Computed values

- AlN (P63mc), Ti on Al's site at the threading screw (c-type) dislocation, Burgers vector [0001], line along [0001], lowest core structure found, one defect per 10.0 Å of line: r2SCAN meta-GGA distance from Ti to its nearest atom (at the core, charge 0) 2.10 Å, Löwdin charge of Ti (at the core, charge 0) 1.31 e, Hirshfeld moment of Ti (at the core, charge 0) 0.86 μB, distance of its best site from the core's centre (charge 0) 1.9 Å, excess Voronoi volume of its best site in the clean core (charge 0) 18.8 %